DFT results

* Ba8Pd3Pt (R-3m): r²SCAN+rVV10 shortest Ba–Pt distance 3.12 Å, shortest Ba–Pd distance 3.14 Å
* C<sub>28</sub>H<sub>22</sub>Cl<sub>4</sub>O<sub>4</sub> (P-1, triclinic): r²SCAN+rVV10 shortest H–O distance 1.00 Å, shortest C–H distance 1.08 Å, shortest C–O distance 1.25 Å, shortest C–C distance 1.36 Å, shortest C–Cl distance 1.73 Å
* NaAc2TaO6 (P21/c): DFT-r2SCAN shortest Ta–O distance 1.99 Å, shortest Na–O distance 2.33 Å, shortest Ac–O distance 2.48 Å
* Sr<sub>2</sub>ZrOsO<sub>6</sub> (C2/m, monoclinic): DFT-r2SCAN shortest Os–O distance 1.99 Å, shortest Zr–O distance 2.08 Å, shortest Sr–O distance 2.57 Å